{"formula": "Br2Cl2Cs2I2S", "sg": "Fmmm", "xc": "r²SCAN", "remark": "doubtful: the cell and its end members may not have kept one structure", "alloy formation enthalpy from the I4/mmm parent compounds Cs2SCl4Br2 and Cs2SI4Br2 [meV per atom]": -27.59}